Computed values

* CdSiP2 (1 0 3) surface (I-42d): r2SCAN+rVV10 specific surface energy 1.08 J m⁻²